We ran r²SCAN+rVV10 on the defect-pyrochlore polymorph of CaTiO3 (fully optimized at 0 GPa, I-42d space group) (remark: not checked against measurements; the defect-pyrochlore cell's phonons weren't tested) and found that its mean calcium–ligand distance is 2.424 Å, its Ca effective coordination number is 6, its mean titanium–ligand distance is 1.955 Å and its Ti effective coordination number is 6.